crystal & system & theory & Hirshfeld fragment charge (first reactant) [e] \\
\hline
RhCl₃···PH₃ precursor complex on the gas-phase protolysis pathway to Rh(PH₂)Cl₂ + HCl & spin multiplicity 1 & ωB97X-D3(BJ) & -0.39 \\